formula & system & method & remark & result \\
\hline
bare a-InGaZnO$_4$ & C atom (bonded to 2 F, and to O and Ga of the surface) of intact adsorbed CF2, at a coverage of 0.86/nm² & HSE06 ΔSCF on r2SCAN+rVV10 geometries & its lab check passed, but had no case like this; one small patch, and a learned potential made the glass; at best metastable, as a reacted form is lower; a bond of the surface opens & C 1s XPS binding energy referred to the vacuum level of the surface before adsorption and calibrated to a single measured peak 295.15 eV \\
bare Si(100), with buckled dimers (p(2×2)) & C atom (bonded to H, 2 C and Hf; one of 5 alike) of intact adsorbed HfCp(NMe2)3, coverage 0.85 per nm² & HSE06 ΔSCF on r2SCAN+rVV10 geometries & its lab check passed, but had no case like this; partly dissociated, with a bond stretched by over 18%; less sure, as electrons probably drifted into a level that the hole pulls down & C 1s XPS binding energy referred to the vacuum level of the surface before adsorption and calibrated to a single measured peak 290.42 eV \\
α-cristobalite SiO$_2$ (101) with silanol number α$_{OH}$ = 4.9 nm⁻² (single silanols) & C atom (in C5H9N2, which has no bond to the surface; bonded to H and 2 N) of reacted 1,3-dimethylimidazol-2-ylidene (turned into C5H9N2 (with H from the slab, with no bond to the surface)), at a coverage of 0.61/nm² & HSE06 ΔSCF on r2SCAN+rVV10 geometries & its lab check passed, but had no case like this; other products may be lower & C 1s XPS binding energy referred to the vacuum level of the surface before adsorption and calibrated to a single measured peak 293.14 eV \\
hydroxylated monoclinic ZrO$_2$ (-111) facet with 4.5 μ-OH groups per nm² & C atom (in C4H9S; bonded to 2 H and 2 C; one of 2 alike) of reacted BuSH (split into C4H9S (on Zr) and H (on O)), at a coverage of 0.75/nm² & HSE06 ΔSCF on r2SCAN+rVV10 geometries & its lab check passed, but had no case like this; other products may be lower & C 1s XPS binding energy referred to the vacuum level of the surface before adsorption and calibrated to a single measured peak 289.17 eV \\
bare RuAl (110) substrate & C atom (bonded to 2 H and 2 C) of intact adsorbed (2,4-dimethylpentadienyl)(ethylcyclopentadienyl)ruthenium, at a coverage of 1.00/nm² & PBEsol ΔSCF on r2SCAN+rVV10 geometries & its lab check passed, but had no case like this; partly dissociated, with a bond stretched by over 18% & carbon 1s electron binding energy below the Fermi level after calibration against a single experimental peak 284.87 eV \\
Al$_2$O$_3$ (amorphous, 7.2 surface OH per nm²) & C atom (in C12H33HfN4; bonded to 2 H, N and C; C-N 1.46 Å, C-C 1.53 Å; one of 3 alike) of reacted Hf(NEtMe)4 (turned into C12H33HfN4 (with H from the slab, on O)), at a coverage of 0.45/nm² & r2SCAN ΔSCF on r2SCAN+rVV10 geometries & its lab check passed, but had no case like this; one small patch, and a learned potential made the glass; the surface is metastable, as it has a lower form; other products may be lower & C 1s XPS binding energy referred to the vacuum level of the surface before adsorption and calibrated to a single measured peak 290.79 eV \\
bare AlN (10-10) substrate & C atom (bonded to 2 H, O and C) of intact adsorbed EtOH, at a coverage of 1.08/nm² & HSE06 ΔSCF on r2SCAN+rVV10 geometries & its lab check passed, but had no case like this; at best metastable, as a reacted form is lower & C 1s XPS binding energy referred to the vacuum level of the surface before adsorption and calibrated to a single measured peak 292.44 eV \\
clean (010)-oriented NiSi surface (Pnma convention, b shorter than a and c) & C atom (bonded to H and 2 C, and to Ni of the surface) of intact adsorbed hexafluoroacetylacetone (enol), at a coverage of 0.89/nm² & PBEsol ΔSCF on r2SCAN+rVV10 geometries & its lab check passed, but had no case like this; the thin slab distorts; the surface is metastable, as it has a lower form & carbon 1s electron binding energy below the Fermi level after calibration against a single experimental peak 284.80 eV \\
uncovered (110) face of molybdenum & C atom (bonded to 2 H, O and C) of intact adsorbed SiMe3(OEt), at a coverage of 0.89/nm² & r2SCAN ΔSCF on r2SCAN+rVV10 geometries & its lab check passed, but had no case like this & carbon 1s electron binding energy below the Fermi level after calibration against a single experimental peak 286.63 eV \\
distorted cubic TaN(100) without adsorbates & C atom (in C4F2; bonded to C, and to N and 2 Ta of the surface) of reacted hexafluorobutadiene (split into C4F2 (on N and Ta) and 4 × F (on Ta)), at a coverage of 0.65/nm² & r2SCAN ΔSCF on r2SCAN+rVV10 geometries & its lab check passed, but had no case like this; the thin slab distorts; the surface is metastable, as it has a lower form; the slab is probably too thin, so it may be 0.4 eV off; other products may be lower & carbon 1s electron binding energy below the Fermi level after calibration against a single experimental peak 284.32 eV \\
Si0.5Ge0.5(100)-(2×1), with one H on each dimer atom & C atom (in C5H9N2, which has no bond to the surface; bonded to 3 H and N; one of 2 alike) of reacted 1,3-dimethylimidazol-2-ylidene (turned into C5H9N2 (with H from the slab, with no bond to the surface)), coverage 0.82 per nm² & HSE06 ΔSCF on r2SCAN+rVV10 geometries & one random arrangement of the alloy; other products may be lower & C 1s XPS binding energy referred to the vacuum level of the surface before adsorption and calibrated to a single measured peak 291.05 eV \\
bare W(110) & C atom (bonded to 3 F and C; C-F 1.34 to 1.35 Å, C-C 1.51 Å) of intact adsorbed hexafluoroacetylacetone (enol), coverage 0.88 per nm² & RPBE ΔSCF on r2SCAN+rVV10 geometries & its lab check passed, but had no case like this & carbon 1s electron binding energy below the Fermi level after calibration against a single experimental peak 291.18 eV \\
bare TiN (100) substrate & C atom (in C5H2F5O2; bonded to 2 C and O; one of 2 alike) of reacted hexafluoroacetylacetone (enol) (split into C5H2F5O2 (on Ti) and F (on Ti)), at a coverage of 0.86/nm² & PBEsol ΔSCF on r2SCAN+rVV10 geometries & its lab check passed, but had no case like this; other products may be lower & carbon 1s electron binding energy below the Fermi level after calibration against a single experimental peak 286.97 eV \\
uncovered (111) face of copper & C atom (bonded to 3 H and N; one of 2 alike) of intact adsorbed HNMe2, at a coverage of 1.14/nm² & RPBE ΔSCF on r2SCAN+rVV10 geometries & its lab check passed, but had no case like this & carbon 1s electron binding energy below the Fermi level after calibration against a single experimental peak 285.82 eV \\
gaseous 2,3-dimethyl-1,3-butadiene (dmbd) & C atom (bonded to 2 H and C; one of 2 alike), isolated molecule & HSE06 ΔSCF on r2SCAN+rVV10 geometries & - & E$_B$(C 1s) (E$_{vac}$ = 0, calibrated to one experimental line) 289.69 eV; XPS chemical shift of C 1s vs. C bonded to 4 H in CH$_4$(g) -1.15 eV \\
a-Si$_3$N$_4$ with 4.3 NH$_2$/nm² and 4.3 NH/nm² & C atom (bonded to 3 H and N; C-N 1.45 Å; one of 7 alike) of intact adsorbed Zr(NMe2)4, at a coverage of 0.86/nm² & PBEsol ΔSCF on r2SCAN+rVV10 geometries & its lab check passed, but had no case like this; one small patch, and a learned potential made the glass; the surface is metastable, as it has a lower form; partly dissociated, with a bond stretched by over 18%; a bond of the surface opens & C 1s XPS binding energy referred to the vacuum level of the surface before adsorption and calibrated to a single measured peak 290.08 eV \\
bare monoclinic HfO2(-111) & C atom (in C2H6N; bonded to 3 H and N; C-N 1.47 Å) of the adsorbed product of the step SiMe3(NMe2) → SiMe3* + NMe2*, coverage 0.76 per nm² & PBEsol ΔSCF on r2SCAN+rVV10 geometries & its lab check passed, but had no case like this; the product may have lower forms & C 1s XPS binding energy referred to the vacuum level of the surface before adsorption and calibrated to a single measured peak 290.02 eV \\
hydroxylated bixbyite Y2O3(111), with 3.1 bridging OH per nm² & C atom (in C3H9Si; bonded to 3 H and Si; one of 3 alike) of the adsorbed product of the step O-H* + SiMe3(NMe2) → O-SiMe3* + HNMe2, coverage 0.52 per nm² & r2SCAN ΔSCF on r2SCAN+rVV10 geometries & its lab check passed, but had no case like this; the product may have lower forms & C 1s XPS binding energy referred to the vacuum level of the surface before adsorption and calibrated to a single measured peak 288.80 eV \\
clean CoSi$_2$(111) with the surface stacking sequence Si/Co/Si & C atom (bonded to 3 H and Si; one of 3 alike) of intact adsorbed SiMe3(OH), at a coverage of 0.91/nm² & r2SCAN ΔSCF on r2SCAN+rVV10 geometries & its lab check passed, but had no case like this; the hole is probably overscreened in this small cell & carbon 1s electron binding energy below the Fermi level after calibration against a single experimental peak 284.57 eV \\
ZnO(0001) (wurtzite, hydroxylated, 5.6 bridging OH/nm²) & C atom (in C2H5O; bonded to 2 H, O and C) of reacted EtOH (split into C2H5O (on Zn) and H (on O)), at a coverage of 0.92/nm² & PBEsol ΔSCF on r2SCAN+rVV10 geometries & the slab has an unscreened polarization field; the slab's own field lowers the top's lines by roughly 0.2 eV against the substrate's; other products may be lower & C 1s XPS binding energy referred to the vacuum level of the surface before adsorption and calibrated to a single measured peak 289.44 eV \\
uncovered (111) face of rhodium & C atom (in CH3; bonded to 3 H, and to 2 Rh of the surface) of reacted GaMe3 (split into CH3Ga (on Rh) and 2 × CH3 (on Rh)), at a coverage of 1.01/nm² & RPBE ΔSCF on r2SCAN+rVV10 geometries & its lab check passed, but had no case like this; other products may be lower & carbon 1s electron binding energy below the Fermi level after calibration against a single experimental peak 283.85 eV \\
Ir(111) with one fcc-bound O atom per four top-layer Ir atoms (2×2 periodicity) & C atom (bonded to 3 H and C; one of 3 alike) of intact adsorbed GaEt3, at a coverage of 0.98/nm² & PBEsol ΔSCF on r2SCAN+rVV10 geometries & its lab check passed, but had no case like this; at best metastable, as a reacted form is lower & carbon 1s electron binding energy below the Fermi level after calibration against a single experimental peak 283.38 eV \\
gaseous tris(isopropylcyclopentadienyl)lanthanum (La(iPrCp)3) & C atom (bonded to 3 H and C; the higher in binding energy of 2 such; one of 2 alike), isolated molecular species & PBEsol ΔSCF on r2SCAN+rVV10 geometries & its lab check passed, but lacked some of these elements & E$_B$(C 1s) (E$_{vac}$ = 0, calibrated to one experimental line) 290.33 eV; XPS chemical shift of C 1s vs. C bonded to 4 H in CH$_4$(g) -0.51 eV \\
gaseous (N,N'-diisopropylacetamidinato)copper dimer ([Cu(iPr-amd)]2) & C atom (bonded to 3 H and C; C-C 1.51 Å; one of 2 alike), isolated molecular species & HSE06 ΔSCF on r2SCAN+rVV10 geometries & its lab check passed, but lacked some of these elements & E$_B$(C 1s) (E$_{vac}$ = 0, calibrated to one experimental line) 290.40 eV; XPS chemical shift of C 1s vs. C bonded to 4 H in CH$_4$(g) -0.44 eV \\